The Ti_Si–C_i complex in 4H-silicon carbide (4H polytype, charge -1, spin 1/2, on the quasi-cubic site of Si, about Cs symmetry, nucleus: Si with 4 C at 1.85 to 1.90 Å, 2.89 Å from the atom with the most spin, mean of 2 alike) was studied in HSE06 (remark: the isotropic part lacks core polarization), where its ²⁹Si principal hyperfine coupling constant (smallest in magnitude) equals -20.2 MHz, its ²⁹Si A-tensor principal component of second-largest magnitude equals -20.6 MHz and its silicon-29 hyperfine interaction along the principal axis of strongest coupling equals -22.5 MHz.